Compound  Space group  Functional  Energy to give off F2 [eV per molecule]  Mass that the first step gives off as F2 [%]
NaAgF4  I4/mcm  r²SCAN  2.78  9.2